Calculated properties

We ran RPBE on a regular Hf-O bond near the o-Hf0.5Zr0.5O2(100)/a-SiO2 interface (0.2 Å into the orthorhombic Hf0.5Zr0.5O2 from interface 1, total charge 0, reaction: among the atoms of Hf-O + HF, a step that breaks Zr-O, Hf-O, Hf-O, Hf-O, Si-O and F-H and forms Zr-O, Hf-O, Hf-O, Si-F and O-H) (remark: one path at one site in one model; an end point may not be fully relaxed; the path dips below its end; not checked against measurements) and found that its energy of reaction (final minus initial state) is -0.43 eV.

When gaseous Ta(vinyl)F4 (name: tetrafluoro(vinyl)tantalum) is calculated with binary-encounter-Bethe (BEB) theory on G0W0 levels//ωB97X-D3(BJ) (remark: not checked against measurements), the total cross section for ionization by electron impact at 12 eV is 0.0886 Å², the total cross section for ionization by electron impact at 15 eV is 0.674 Å², the total cross section for ionization by electron impact at 20 eV is 2.97 Å², the total cross section for ionization by electron impact at 30 eV is 7.19 Å², the total cross section for ionization by electron impact at 50 eV is 11.3 Å² and the total cross section for ionization by electron impact at 70 eV is 12.8 Å².

When gaseous Hf(OMe)4(py) (name: tetramethoxo(pyridine)hafnium) is calculated with binary-encounter-Bethe (BEB) theory on Hartree-Fock orbitals with an ωB97M-V threshold (remark: not checked against measurements), the maximum total electron ionization cross section σ_max is 33.8 Å² and the electron energy E_max at peak ionization cross section is 82 eV.

We ran r²SCAN on a C_S-V_W pair in tungstenite (tungsten disulphide) [P63/mmc] (2H polytype, at the measured lattice, charge 0, C1 symmetry, local vibrational mode: the highest of 6) and found that its Δω_harm (¹²C→¹³C at defect C) is -27.6 cm⁻¹.

When the gas-phase ligand exchange Hf(N(CH3)2)3Cp + Si2H6 → HfH(N(CH3)2)2Cp + CH3N(CH3)SiH2SiH3 is calculated with ωB97M-V//ωB97X-D3(BJ), the Eckart tunneling correction factor for the highest transition state at 100 °C is 1, the Eckart tunneling correction factor for the highest transition state at 200 °C is 1, the Eckart tunneling correction factor for the highest transition state at 300 °C is 1 and the Eckart tunneling correction factor for the highest transition state at 400 °C is 1.

We ran CCSD(T) with measured sublimation enthalpies on the reaction WCl5(g) + 5/6 (CH3)3CNH2(g) → W(s) + 5/6 CH3CCH(g) + 5/6 HCN(g) + 5 HCl(g) and found that its ΔH_298K for the reaction is 3.69 eV.

When a Ga atom (neighbours O at 1.80, 1.83 and 1.85 Å; H at 1.70 Å; nearest metal Ga at 3.03 Å; 1.7 Å from the defect) at an O vacancy holding one H (charge +1; as H on metal; the missing O was bonded to 1 In and 3 Ga; nearest metals Ga at 1.9 Å, Ga at 1.9 Å, Ga at 2.4 Å, In at 2.7 Å and Ga at 3.2 Å) in amorphous oxide of In and Ga in the atomic ratio 1:2 is calculated with HSE06 on r²SCAN geometries (remark: such values missed their lab check; a learned potential made the glass), the C_Q(⁷¹Ga) is 18.0 MHz and the η (EFG) is 0.10.

When a surface O atom (bonded to 3 Zr, and to Mg of the adsorbate; 0.6 Å below the adsorbate-free surface's top heavy atom; one of 2 alike) beside intact adsorbed MgCp2 on clean (-111) face of ZrO2 in the monoclinic phase (at a coverage of 0.75/nm²) is calculated with HSE06 ΔSCF on r²SCAN+rVV10 geometries (remark: its lab check passed, but had no case like this; partly dissociated, with a bond stretched by over 18%), the O 1s binding energy (referenced to the vacuum level of the adsorbate-free surface, calibrated to one measured line) is 534.83 eV and the O 1s BE shift from the substrate signal is -0.35 eV.

We ran LAK on r²SCAN geometries on a Zn atom (bonded to 5 O; 3.95 Å from the defect) at interstitial H (charge -1; as a hydroxyl; nearest metals Zn at 2.5 Å, Zn at 2.7 Å, In at 2.8 Å, In at 2.8 Å and In at 2.9 Å) in amorphous oxide of In and Zn in the atomic ratio 5:1 (remark: such values missed their lab check; a learned potential made the glass; it may ionize in a larger cell; metals trap two of the electrons, and in HSE06 such forms are almost never as stable as charge +1) and found that its ⁶⁷Zn NMR quadrupolar coupling parameter C_Q is 11.6 MHz.

When the aqueous oxidation of the Si-H bond of SiH3-H by peracetic acid with HF (3 further explicit waters, etchant at 1 mol/L, its parts already together, one-step oxidation) is calculated with PBE0-D3(BJ)/SMD//B3LYP-D4 (remark: this method missed its lab check), the ΔG of the reactant complex vs. separated reactants (25 °C) is 20.9 kJ/mol, the ΔG‡ vs separated reactants (Si–O and H–O formation, Si–H and O–O cleavage, transfer of 4 H, 25 °C) is 116.0 kJ/mol and the Gibbs free energy of the product complex relative to the separated reactants at 25 °C is -402.2 kJ/mol.

When the reaction Ge-Se + HBr → Ge-Br + H-Se of one molecule with one Ge-Se bond in GeSe2 glass (one site chosen for a low-lying TS, d(Ge–Se) = 2.39 Å, ∠Ge–Se–Ge = 103°, 4 Se on the attacked Ge, 2 Ge on the leaving Se) is calculated with rev-vdW-DF2 on r²SCAN+rVV10 geometries (remark: the same calculation in r2SCAN+rVV10 missed its lab check on reaction energies; a learned potential made the glass; counted from a lower form of the glass), the overall reaction energy from the free gas molecule and guest-free glass to the product (negative if downhill) is 0.02 eV.

When an F atom (in F5Mo; bonded to Mo, and to Sn of the surface) of reacted MoF6 (split into F5Mo (on O and Sn) and F (on Sn)) on bare (110) surface of rutile SnO2 (at a coverage of 0.78/nm²) is calculated with r²SCAN ΔSCF on r²SCAN+rVV10 geometries (remark: its lab check passed, but had no case like this; other products may be lower; less sure, as electrons probably drifted into a level that the hole pulls down), the F 1s binding energy (referenced to the vacuum level of the adsorbate-free surface, calibrated to one measured line) is 692.04 eV.

When the reaction HI* → H* + I* on Mo(110) precovered with 10.7 F per nm² (1.12 nm² cell) is calculated with RPBE//rev-vdW-DF2 (remark: the layer has a lower arrangement that the search missed; the layer rearranges into a higher form than its reference, and a lower one may exist; the saddle is mainly another motion than the bond's breaking; the clean surface's value is doubtful; the top lies below the separated reactants or products), the change in apparent activation energy relative to the clean surface, both measured from the gas phase is 0.18 eV.

We ran HSE06-D3(BJ)//r²SCAN+rVV10 on the reaction Pb(acac)* + F* + Hacac(g) → Pb(acac)2* + HF(g) at a top Pb atom (originally bonded to 7 F) on (111)-oriented β-PbF2 surface (1.35 nm^2 surface supercell) (remark: not checked against measurements; a state may be metastable; may include a rearrangement of the surface) and found that its reaction energy of ligand uptake is -0.03 eV.

We ran optB88-vdW//rev-vdW-DF2 on a single Cl atom bound to the Al/Ni-terminated NiAl(110) slab already bearing 12.8 H adatoms per nm² (cell cross-section 0.94 nm^2) (remark: the same calculation in rev-vdW-DF2 missed its lab check on clean surfaces) and found that its adsorption energy E_ads (negative = bound) is -3.39 eV and its ΔE_ads relative to the clean surface (positive = weaker adsorption) is -0.10 eV.

We ran PBEsol on HSE06 geometries on a Zr_Al-V_Al pair in AlN (aluminum nitride) (-1 charge state, S = 1/2, symmetry close to C1) and found that its total spin-up minus spin-down population of the Al atoms is 0.03 electrons, its total spin-up minus spin-down population of the N atoms is 0.97 electrons and its total spin-up minus spin-down population of the Zr atoms is 0.00 electrons.